## amorphous In-Ga-Zn oxide (In:Ga:Zn = 1:3:6), Zn atom (bonded to 4 O; 3.41 Å from the defect) at an O vacancy holding one H (charge -1; as H on metal; the missing O was bonded to 1 Ga and 2 Zn; nearest metals Ga at 1.5 Å, Zn at 1.7 Å, Zn at 1.8 Å, Zn at 2.7 Å and Ga at 3.3 Å)
HSE06 on r2SCAN geometries results
remark: such values missed their lab check; a learned potential made the glass; metals trap two of the electrons, and in HSE06 such forms are almost never as stable as charge +1
zinc-67 quadrupolar coupling C_Q: -24.1 MHz

## amorphous InGaZnO4, Zn atom (bonded to 4 O at 1.87 to 2.07 Å), defect-free, quenched sample 7
LAK on r2SCAN geometries results
remark: such values missed their lab check; a learned potential made the glass; the sign means little, as η is near 1
zinc-67 quadrupolar coupling C_Q: 23.7 MHz